Simulation summary

crystal & system & functional & remark & thermochemical reaction threshold ΔE(0 K) [eV] \\
\hline
the gas-phase dissociative electron attachment e⁻ + SeCl2 → SeCl + Cl⁻ & - & PBE0-D3(BJ)//ωB97X-D3(BJ) & not checked against measurements & -1.01 \\
e + ReO2(OH) → OH + ReO2+ + 2e (dissociative ionization, gas phase) & - & ωB97M-V//ωB97X-D3(BJ) & not checked against measurements; a ground state's spin is unsure & 14.59 \\
the gas-phase dissociative electron attachment e⁻ + (CF3)2C=CH2 → CF3C(CF2)CH2⁻ + F & parent molecule: hexafluoroisobutene & ωB97M-V//ωB97X-D3(BJ) & not checked against measurements & 3.67 \\
reaction SiFCl2Br(g) + e⁻ → SiCl2Br⁻(g) + F(g) & - & CCSD(T)//ωB97X-D3(BJ) & not checked against measurements & 3.60 \\
the gas-phase ion-pair formation e⁻ + SbF → Sb⁺ + F⁻ + e⁻ & - & ωB97M-V//ωB97X-D3(BJ) & not checked against measurements; an atom's spin-orbit lowering may be too small & 9.42 \\
I⁻ + SnH⁺ ion-pair channel of gas-phase SnHI under electron impact & - & B2GP-PLYP-D3(BJ)//ωB97X-D3(BJ) & not checked against measurements & 7.10 \\
gas-phase dissociative ionization e⁻ + pyrazole → C3H3N2 (SMILES C1=C[N]N=C1) + H⁺ + 2 e⁻ & - & PBE0-D3(BJ)//ωB97X-D3(BJ) & - & 18.26 \\
gas-phase ion-pair formation e⁻ + Sc(vinyl)Cl2 → Sc(vinyl)Cl⁺ + Cl⁻ + e⁻ & - & ωB97M-V//ωB97X-D3(BJ) & not checked against measurements & 7.99 \\
gas-phase dissociative electron attachment e⁻ + cod → C8H11 (SMILES [CH]1/C=C\CC/C=C\C1) + H⁻ & parent molecule: 1,5-cyclooctadiene & r²SCAN-D4//ωB97X-D3(BJ) & not checked against measurements & 2.62 \\
dissociative electron attachment to gas-phase CF3CH2I yielding I⁻ and CF3CH2 & parent molecule: 1,1,1-trifluoro-2-iodoethane & B2GP-PLYP-D3(BJ)//ωB97X-D3(BJ) & not checked against measurements & -0.67 \\
gas-phase dissociative electron attachment e⁻ + BH(OMe)2 → BH(OMe) + OCH3⁻ & - & PBE0-D3(BJ)//ωB97X-D3(BJ) & not checked against measurements & 4.20 \\
the gas-phase dissociative ionization e⁻ + SiCl2(CO) → SiCl2⁺ + CO + 2 e⁻ & - & ωB97M-V//ωB97X-D3(BJ) & not checked against measurements & 9.68 \\
the gas-phase ion-pair formation e⁻ + Al(OAc)2 → Al(OAc)⁺ + OAc⁻ + e⁻ & - & r²SCAN-D4//ωB97X-D3(BJ) & not checked against measurements & 8.65 \\
the gas-phase dissociative electron attachment e⁻ + WF3 → WF2⁻ + F & - & CCSD(T)//ωB97X-D3(BJ) & not checked against measurements; a ground state's spin is unsure & 4.14 \\
reaction SnO(OH)(g) + e⁻ → SnO⁺(g) + OH⁻(g) + e⁻ & - & B2GP-PLYP-D3(BJ)//ωB97X-D3(BJ) & not checked against measurements & 9.71 \\
the gas-phase ion-pair formation e⁻ + BMe(NMe2)2 → BMe(NMe2)⁺ + NMe2⁻ + e⁻ & - & B2GP-PLYP-D3(BJ)//ωB97X-D3(BJ) & not checked against measurements & 9.74 \\
gas-phase dissociative ionization e⁻ + Mo(NMe2) → Mo⁺ + NMe2 + 2 e⁻ & - & ωB97M-V//ωB97X-D3(BJ) & not checked against measurements & 9.09 \\
gas-phase dissociative electron attachment e⁻ + 4-MeOC6H4NH2 → C7H8NO⁻ (SMILES COc1ccc([NH])cc1) + H & parent molecule: 4-methoxyaniline & r²SCAN-D4//ωB97X-D3(BJ) & not checked against measurements & 2.29 \\
gas-phase dissociative ionization e⁻ + ZnMe2(NCMe) → ZnMe(NCMe) + CH3⁺ + 2 e⁻ & NCMe: acetonitrile & PBE0-D3(BJ)//ωB97X-D3(BJ) & not checked against measurements & 12.90 \\
gas-phase dissociative ionization e⁻ + SnH3(OMe) → SnH3⁺ + OCH3 + 2 e⁻ & - & r²SCAN-D4//ωB97X-D3(BJ) & not checked against measurements & 10.77 \\
the gas-phase dissociative electron attachment e⁻ + PbOCl2 → PbOCl + Cl⁻ & - & B2GP-PLYP-D3(BJ)//ωB97X-D3(BJ) & not checked against measurements & -1.86 \\
reaction MoCl2(NH2)(g) + e⁻ → MoCl(NH2)⁻(g) + Cl(g) & - & r²SCAN-D4//ωB97X-D3(BJ) & not checked against measurements; a ground state's spin is unsure & 3.15 \\
gas-phase dissociative ionization e⁻ + AsHPh → AsPh⁺ + H + 2 e⁻ & - & PBE0-D3(BJ)//ωB97X-D3(BJ) & not checked against measurements & 10.55 \\
gas-phase dissociative ionization e⁻ + AlMe2(SiMe3) → AlMe2⁺ + SiMe3 + 2 e⁻ & - & PBE0-D3(BJ)//ωB97X-D3(BJ) & not checked against measurements & 9.02 \\
dissociative electron attachment to gas-phase ZnF(NH2) yielding F⁻ and Zn(NH2) & - & r²SCAN-D4//ωB97X-D3(BJ) & not checked against measurements & 2.05 \\
gas-phase dissociative electron attachment e⁻ + AlH2(tBu) → AlH(tBu) + H⁻ & - & B2GP-PLYP-D3(BJ)//ωB97X-D3(BJ) & not checked against measurements & 2.97 \\
gas-phase ion-pair formation e⁻ + ZrCl2(OiPr) → ZrCl(OiPr)⁺ + Cl⁻ + e⁻ & - & r²SCAN-D4//ωB97X-D3(BJ) & not checked against measurements & 8.08 \\
the gas-phase dissociative ionization e⁻ + TaS2 → TaS + S⁺ + 2 e⁻ & - & ωB97M-V//ωB97X-D3(BJ) & not checked against measurements; a ground state's spin is unsure & 15.45 \\
gas-phase EI fragmentation pathway GaCl2I + e⁻ → GaCl2 + I⁺ + 2e⁻ & - & PBE0-D3(BJ)//ωB97X-D3(BJ) & not checked against measurements & 13.26 \\
reaction C2HF5(g) + e⁻ → CHF2CF2⁻(g) + F(g) & parent molecule: pentafluoroethane & r²SCAN-D4//ωB97X-D3(BJ) & not checked against measurements & 3.85 \\
gas-phase dissociative electron attachment e⁻ + AlH2(OiPr) → AlH(OiPr)⁻ + H & - & B2GP-PLYP-D3(BJ)//ωB97X-D3(BJ) & not checked against measurements & 2.45 \\
gas-phase dissociative electron attachment e⁻ + BMeI2 → BMeI + I⁻ & - & B2GP-PLYP-D3(BJ)//ωB97X-D3(BJ) & not checked against measurements & 0.57 \\